Calculated properties

## hexagonal gallium nitride, Ca_Ga–P_N pair, charge 0, C3v symmetry, local vibrational mode: the 2nd highest of 2, mainly a stretch of Ca-P, in a phonon gap
r2SCAN results
share of the mode's kinetic energy (on the defect's P): 0.58
share of the mode's kinetic energy (on a Ca 2.59 Å from the defect's P): 0.24
share of the mode's kinetic energy (on a Ga 2.21 Å from the defect's P, the highest in share of 3 such): 0.04
share of the mode's kinetic energy (on a Ga 2.21 Å from the defect's P, the 2nd highest in share of 3 such): 0.04
share of the mode's kinetic energy (on a Ga 2.21 Å from the defect's P, the 3rd highest in share of 3 such): 0.04
angle of the motion from the c axis (for the defect's P): 0 degrees

## monoclinic zirconia, Al_Zr–N_O pair, charge +3, at a 3-fold site of O, C1 symmetry, local vibrational mode: the 2nd highest of 2, an asymmetric O-N-O stretch
r2SCAN results
share of the mode's kinetic energy (on the defect's N): 0.62
share of the mode's kinetic energy (on an O 1.36 Å from the defect's N): 0.27
share of the mode's kinetic energy (on an O 1.30 Å from the defect's N): 0.08